DFT results

## MgAl6P6Te (P63)
DD-RSH-CAM with spin-orbit coupling results
computed energy band gap: 2.88 eV

## K5Au9 (R3m)
r2SCAN results
computed energy band gap: 0.00 eV

## CsAuSb (C2/m)
HSE06 results
computed energy band gap: 0.41 eV

## Ac2NiPdO6 (P21/c)
r2SCAN+U results
computed energy band gap: 1.56 eV

## Na2ScInBr6 (C2/m)
HSE06 results
computed energy band gap: 2.19 eV

## Hg3O2I (P-1)
HSE06 results
computed energy band gap: 0.98 eV

## Tl2HgO2 (C2/m)
HSE06 with spin-orbit coupling results
computed energy band gap: 1.64 eV

## BaEuMg2Ag2 (Pmn21)
PBE results
computed energy band gap: 0.00 eV

## BaSnCl6 (P63/m), start: r²SCAN
GW (G0W0@r2SCAN) results
computed energy band gap: 5.39 eV

## Ba2TcO4 (C2/m)
HSE06 results
computed energy band gap: 1.93 eV

## MgSiF6 (R-3)
r2SCAN0 results
computed energy band gap: 11.91 eV

## KPb2I5 (I4/mcm)
HSE06 results
computed energy band gap: 2.62 eV

## KCaF3 (Pm-3m)
GW (G0W0@r2SCAN) results
computed energy band gap: 10.80 eV
observed: KCaF3 (Pnma): band gap 10.86 eV

## CoTcO3 (R3c)
r2SCAN+U results
computed energy band gap: 1.41 eV

## MgAuGa (F-43m)
r2SCAN results
computed energy band gap: 0.00 eV

## SbOF (P21/m)
r2SCAN+rVV10 results
computed energy band gap: 3.66 eV